DFT results

[r2SCAN+rVV10] orthorhombic palladium diselenide: E_exf (no vdW term) = 9.4 meV Å⁻²